Calculated properties

formula & system & method & remark & result \\
\hline
BCl3 adsorbed on a free monolayer of MoS2 & coverage 0.72 per nm², intact & r²SCAN+rVV10 & - & net Bader charge of the adsorbate -0.01 e; ΔE$_{vac}$ on adsorption -0.01 eV \\
N2O adsorbed on Si(100)-(2×1), with one Cl on each dimer atom & coverage 0.85 per nm², intact & r²SCAN+rVV10 & at best metastable, as a reacted form is lower in r2SCAN+rVV10 & net Bader charge of the adsorbate -0.01 e; ΔE$_{vac}$ on adsorption 0.00 eV \\
MeCp adsorbed on Ru(0001) & - & rev-vdW-DF2 & - & net Bader charge of the adsorbate -0.34 e; work-function difference between the surface with and without the adsorbate, one adsorbate per 1.02 nm² -0.94 eV; highest-frequency harmonic mode of the adsorbate 3095 1/cm \\
atomic Cl adsorbed on β-Si3N4(0001) with 6.0 Cl and 6.0 NH per nm² & adsorbate surface density 0.67 × 10¹⁸ m⁻² & r²SCAN+rVV10 & - & net Bader charge of the adsorbate -0.24 e; ΔE$_{vac}$ on adsorption 0.18 eV; modulus of the adsorbate's Hirshfeld-projected spin magnetic moment 0.66 Bohr magnetons \\
HNMe2 adsorbed on bare β-Mo2N(001) & coverage 0.69 per nm², intact & r²SCAN+rVV10 & the surface is metastable, as it has a lower form & net Bader charge of the adsorbate 0.02 e; change in work function on adsorption (ΔΦ) -0.58 eV \\
Ir(MeCp)(chd) adsorbed on Ir(111) precovered with 5.0 O per nm² & 1.61 nm² cell, chd: 1,3-cyclohexadiene & rev-vdW-DF2 & - & net Bader charge of the adsorbate 0.47 e; ΔΦ$_{ads}$ -1.70 eV; highest-frequency harmonic mode of the adsorbate 3138 1/cm \\
BCl$_3$/α-cristobalite SiO$_2$(101), single-silanol density 4.9 nm⁻² & non-dissociative adsorption, θ = 0.61 nm⁻² & r²SCAN+rVV10 & - & net Bader charge of the adsorbate 0.00 e; ΔE$_{vac}$ on adsorption 0.55 eV \\
WCl$_6$/NiSi(010), clean surface, Pnma setting (b shortest) & non-dissociative adsorption, θ = 0.89 nm⁻² & r²SCAN+rVV10 & the thin slab distorts; the surface is metastable, as it has a lower form; at best metastable, as a reacted form is lower in r2SCAN+rVV10 & net Bader charge of the adsorbate -1.81 e; change in work function on adsorption (ΔΦ) 0.68 eV; modulus of the adsorbate's Hirshfeld-projected spin magnetic moment 0.96 Bohr magnetons \\